Calculated properties

We ran r²SCAN on MgPd5Pt6 (Immm) and found that its reflectivity (450 nm) is 67 %, its reflectivity (550 nm) is 72 %, its reflectivity (633 nm) is 75 % and its reflectivity (650 nm) is 75 %.
When Cs₃Tb₃PuS₈ (R3̄m) is calculated with r²SCAN+rVV10, the ab-plane hole mass is 1.3 m_0 and the mh* (∥ c) is 10 m_0.